Within DFT-LDA, W₃In (space group No. 225) (remark: doubtful: it includes the strain energy of another functional's geometry) is found to have an enthalpy of mixing ΔH_mix with respect to pure Im3̄m tungsten and Im3̄m indium of 550.9 meV/atom. Within PW91, WIn₃ (space group No. 225) (remark: doubtful: the cell and its end members may not have kept one structure) is found to have an enthalpy of mixing ΔH_mix with respect to pure Im3̄m tungsten and Im3̄m indium of 894.3 meV/atom. Within rSCAN, WIn (space group No. 221) (remark: doubtful: it includes the strain energy of another functional's geometry) is found to have an enthalpy of mixing ΔH_mix with respect to pure Im3̄m tungsten and Im3̄m indium of 945.9 meV/atom.